Simulation summary

Task: estimate the GGA-PBEsol result for Cu2HgSiS2Se2 (space group Fmm2).
Answer: a 7.853 Å, lattice parameter b 7.898 Å, unit cell dimension c 10.54 Å, ρ 5.868 g/cm3 and average distance from each atom to its closest neighbor 2.280 Å

Task: estimate the r²SCAN result for orthorhombic Cu₃AsTe₄ (space group Pmn2₁) (biaxially strained by -0.75% in the (001) plane).
Answer: a 8.357 Å, lattice parameter b 7.176 Å, unit cell dimension c 6.984 Å, ρ 6.152 g/cm3, average distance from each atom to its closest neighbor 2.545 Å and shortest bond length from Te to its first coordination sphere 2.521 Å